Simulation summary

| Crystal | Space group | System | Theory | Remark | Result |
|---|---|---|---|---|---|
| CH3 on the Si-terminated (111) surface of CoSi2 precovered with 5.4 Co/nm² | - | 1.12 nm² cell | optB88-vdW//rev-vdW-DF2 | the same calculation in rev-vdW-DF2 missed its lab check on clean surfaces; the program warned about an electronic state | Ead (negative = bound) -2.09 eV; E_ads − E_ads(clean surface), positive if weaker 0.23 eV |
| Ruddlesden-Popper Sr4Ti3O10 with 1 K for Sr and 1 Ta for Ti in 2 formula units | - | lowest arrangement found, stress-free, space group C2, the ideal Ruddlesden-Popper cell's axes a ≤ b | r2SCAN+rVV10 | not checked against measurements | lattice constant a 3.891 angstrom; b lattice parameter 3.892 angstrom; c-axis length 28.551 angstrom; unit-cell volume per formula unit (V/Z) 216.16 Å³; average cation–anion–cation bond angle between linked octahedra 170.9 deg |
| O vacancy in the near-interface region of amorphous Al2O3 on (001)-oriented bixbyite In2O3 | - | 3.0 Å into the amorphous Al2O3 from interface 1, at a site bonded to 3 Al, Fermi level at the VBM of bixbyite In2O3, against O2 molecules | r2SCAN | one site in one model; not checked against measurements | formation energy of the defect with charge q = +1 4.31 eV; formation energy of the defect with charge q = 0 6.44 eV |
| conversion of surface-bound cyclo[CCHCH2CHCCHCH2CH] to cyclo[CCCH2CHCCHCH2CH] by O adatoms, with OH* as co-product, on Pt(111) | - | - | r2SCAN+rVV10//rev-vdW-DF2 | not checked against measurements | reaction energy for separately adsorbed reactants and products 0.20 eV |
| clean rutile SnO2(110) | - | ordered monolayer of the carboxylic acid C12H22O2 (R-COOH → RCOO* + H*, R = undec-10-enyl, H* on a surface anion), 4.66 molecules per nm², 2 per cell | optB88-vdW on rev-vdW-DF2 geometries | not checked against measurements; sensitive to the slab's thickness; not every molecule is bonded to the surface; protons moved, so the layer isn't quite the equation's product | reaction energy per molecule relative to the uncoated surface and gas-phase molecules (negative = favorable) -3.06 eV |
| O interstitial near the Al2O3/Al0.25Ga0.75N(0001) interface | - | 5.4 Å into the Al0.25Ga0.75N from interface 2, the N face, (000-1), of Al0.25Ga0.75N against Al2O3, bonded to 2 Al + 2 Ga at charge +2, bonded to 2 Al + 1 N at charge 0 | HISS | one site in one model; includes a wider rearrangement of the stack; the defect moves or rebonds away from this site; the same calculation in HSE06 missed its lab check | effective U for charge state +1 -0.17 eV |
| MFM capacitor at V = 0 (film: Pca21 HfO2 (001), both electrodes: Zr (0001)) | - | 8 cation planes thick, hcp Zr strained to fit the film, abrupt single-domain model, polarization counted from cubic fluorite, at the interface that the polarization points toward | r2SCAN+rVV10 | not checked against measurements; the electrode is strained by up to 7.1%; an electrode reconstructed | interfacial separation (outermost film cations to first electrode plane) 2.72 angstrom; electrode rumpling (first atomic layer) 1.40 angstrom; σ_Bader (electrode half next to the interface) 4.93 e/nm²; average Bader charge per O atom in the film's outermost O layer -1.37 e; maximum height of the film's O atoms above its outermost cation plane 1.61 angstrom |
| HfZrO4 | Pc | Ta on Hf's site, net spin 1 μB at charge -2 and 0 μB at charge -3 | HISS | one charge is never the lowest (negative U); this method missed its lab check | (−2/−3) level relative to the valence band maximum 5.87 eV; (−2/−3) level's depth below the conduction band minimum 0.62 eV |
| oxygen vacancy near the interface of (0001)-oriented GaN with HfO2 | - | 0.8 Å into the amorphous HfO2 from interface 1, the Ga face, (0001), of GaN against HfO2, total charge +2, reaction: H in the O vacancy + H on a nearby anion → the vacancy + H2 | HSE06 + transition-state theory with a kT/h prefactor | one path at one site in one model; may include a change elsewhere in the stack; the reactants have a lower arrangement; not checked against measurements | order of magnitude, log10(k/s⁻¹), of the forward rate with zero-point vibrational energy correction at 125 °C -2.7; order of magnitude, log10(k/s⁻¹), of the forward rate with zero-point vibrational energy correction at 400 °C 3.9 |
| thermal ALD of Cu on Cu(111) with [Cu(iPr-amd)]2 as precursor and (CH3)2NNH2 as co-reactant | - | doses: 10 Pa for 2 s then 100 Pa for 10 s, with 5 s purges, iPr-amd: N,N'-diisopropylacetamidinate | a mean-field microkinetic model on r2SCAN+rVV10//rev-vdW-DF2 (worse than guessing on published processes) | this model missed its lab check; the precursor already loosens a ligand as it lands; the model has no sink for the precursor's carbon, so any that stays limits growth; unlimited, CVD-like growth from an endless supply of gas; not yet steady | net per-cycle Cu growth at 200 °C 3000 atoms/nm² |
| amorphous In-Ga-Zn-O (In:Ga:Zn = 1:2:1) | - | O atom (neighbours Ga at 1.89 Å (which has 5 O), Zn at 2.04 Å (4 O), In at 2.19 Å (6 O), In at 2.32 Å (7 O)), defect-free, quenched sample 7, 1 eV broadening, energy scale calibrated to ZnO's measured peak | r2SCAN with half a core hole | such values missed their lab check; a learned potential made the glass | O K-edge onset energy (σ = 0.25 Mb) 531.53 eV; center of mass of the O K-edge XAS spectrum between 528 and 548 eV 538.87 eV; 1st peak energy in O K-XANES (of 4 peaks) 536.2 eV; photon energy of O K-edge absorption peak 2 of 4 538.8 eV; O K-edge absorption peak energy (3rd of 4 peaks) 541.7 eV; position of the 4th of 4 absorption peaks at the O K edge 545.2 eV |
| β-ZrF4(100) with one added ZrF4 unit | - | reaction Zr* + NMe3(g) → Zr(NMe3)* at the added Zr atom (originally bonded to 6 F), 1.54 nm² cell | ωB97M-V//r2SCAN+rVV10 | not checked against measurements | ΔE of ligand uptake -1.55 eV |
| gaseous SiHFI2 | - | name: fluorodiiodosilane | binary-encounter-Bethe (BEB) theory on G0W0 levels//ωB97X-D3(BJ) | not checked against measurements | electron energy E_max at peak ionization cross section 61 eV |
| α-cristobalite SiO2(101) with a single-silanol density of 4.9 nm⁻² | - | band of the symmetric Mo-Cl stretch of Cl bonded to Mo (one mode per cell) at the reacting site before the step O-MoCl4* + AlMe3 → O-MoMeCl3* + AlMe2Cl (earlier: MoCl5 binds at O-H and loses Cl as HCl), 1.6 nm² cell | PBEsol | - | mean length of the bonds involved in the stretch 2.244 angstrom |
| initially bare monoclinic WO3(001), after replacing 2.8 O per nm² by 2 F each | - | 1.08 nm² cell | r2SCAN+rVV10 | - | mean net atomic charge (Bader) of added F with 1 W neighbors -0.60 e; d_F-W (avg.), added F bound to 1 W 1.856 angstrom |
| the reaction CH3N(C)CHCO* → CH3N(C)CH* + CO* on Co(0001) | - | - | harmonic transition-state theory on rev-vdW-DF2 | this method missed its lab check on barriers | log10 of the forward rate constant in s⁻¹ at 200 °C 6.6; log10 of the forward rate constant in s⁻¹ at 300 °C 7.7; log10 of the forward rate constant in s⁻¹ at 400 °C 8.5; 300 °C reverse rate constant per site at unit coverages, log10(k/s⁻¹) 5.0 |